First-principles data

| Compound | Space group | Method | ΔEf [eV per atom] |
|---|---|---|---|
| HoNiP2 | I-4m2 | r2SCAN meta-GGA | -1.2 |